formula; space group; system; experiment; functional; remark; result
Sr2As7I; P2_1/m, #11; -; -; r²SCAN; -; magnetic moment per atom 0.0 μB/atom
SrHo2Te4; R-3m, #166; -; -; HSE; 4f levels left out; calculated electronic band gap 1.7 eV
ZrTl; Cmcm; (111) surface; -; r²SCAN; -; surface formation energy 1.0 J/m^2
Zr16Nb3N19; R-3, #148; -; -; r²SCAN; -; "elastic shear modulus 155 GPa; elastic modulus (E) 389 GPa"
Li10Mg9Ta4O24; P1, #1; -; -; r²SCAN; -; formation energy per atom -2.8 eV/atom
PdGa5Al3O14; Cm, #8; -; -; r²SCAN; -; electronic part of the relative permittivity at the r²SCAN level 4.04
AgCr2F7; C2/c, #15; -; -; r²SCAN; -; "crystallographic density D_x 4.56 g/cc; energy relative to competing phases 7 meV per atom; cohesive energy 4.32 eV/atom"
RbSrAuTe; P4/mmm, #123; -; -; r2SCAN+rVV10; -; "elastic shear modulus 13 GPa; elastic modulus (E) 32 GPa"
Ac4SbSi2O8Br; P2_1/m, #11; -; -; r2SCAN+rVV10; -; formation energy per atom -3.3 eV/atom
Sc11V8C19; R3m, #160; -; -; r²SCAN; the magnetic order is undecided; magnetic moment per atom 0.0 μB/atom
MgIr3O6; P2_1, #4; -; -; r²SCAN; -; volume per atom 10 A^3/atom
half-Heusler MgNiSb(100) slab; F-43m, #216; no spin; -; r2SCAN+rVV10; -; surface formation energy 1.4 J/m^2
Rh2S3; Pbcn; -; -; r2SCAN+rVV10; -; "elastic shear modulus 89 GPa; elastic modulus (E) 226 GPa"
Co2O3; Fddd, #70; -; -; r2SCAN+U; -; "elastic shear modulus 122 GPa; elastic modulus (E) 301 GPa"
LiSc2I2Br; I4/mmm, #139; face: (0 0 1); -; r2SCAN+rVV10; -; proportion of the equilibrium crystal habit covered by {001} faces 52 %
MnAg5Sb2(001) slab; Pmm2, #25; -; -; r²SCAN; -; surface formation energy 0.4 J/m^2
Pb2TiO6; Pbcn, #60; -; -; an optimally tuned hybrid (PBE-based); -; "tuned percentage of short-range HF exchange 18.6 %; Wannier spread Ω of the orbital used for tuning 1.03 Å²"
Zr2SiPSe2; P-4m2, #115; -; -; r²SCAN; -; volume per atom 20 A^3/atom
Ag2Au3Sc5O10; C2/m; -; -; r²SCAN; -; magnetic moment per atom 0.0 μB/atom
MgSc2HfTe6; P-31m; -; -; r2SCAN+rVV10; -; formation energy per atom -1.2 eV/atom
Li3Mn2TaO6; Fddd, #70; -; -; r2SCAN+U; -; compression modulus 115 GPa
norbergite-type Al3BO6; -; F incorporated on the O sublattice (FO); -; r2SCAN, against HSE06's band edges; -; "donor CTL below the CB minimum 2.17 eV; acceptor level above the VBM 5.39 eV; energy depth of the deepest F-related level 2.17 eV"
CuAu-ordered CuAlS2; -; -; CuAlS2 (I-42d): band gap 3.45 eV; HSE; -; calculated min. direct gap 2.80 eV
ScHf6Pt7Ge7; R3, #146; neutral Hf-site vacancy (VHf); -; r²SCAN; -; change in net spin moment caused by a single vacancy 0.00 Bohr magnetons
Mg2PdTe2; I-42d; -; -; HSE; -; calculated electronic band gap 0.6 eV
L12 Pt3Sn; Pm-3m; -; -; r²SCAN; -; compression modulus 222 GPa
La2Ga2I; P63/mmc; -; -; r2SCAN+rVV10; -; formation energy per atom -1.1 eV/atom
Ti3Tl2B4; P-3m1, #164; -; -; r²SCAN; -; formation energy per atom -0.6 eV/atom
CuZnTi4N3; P3m1; (01-12) surface; -; r²SCAN; -; surface formation energy 1.7 J/m^2
KCuNpS3; Cmcm, #63; -; -; HSE; the magnetic order is undecided; magnetic moment per atom 0.5 μB/atom
Mo3B2; P4/mbm; (301) surface; -; r²SCAN; -; surface formation energy 3.1 J/m^2
SrLaCu4(0001) slab; P6/mmm, #191; -; -; r²SCAN; -; surface formation energy 0.8 J/m^2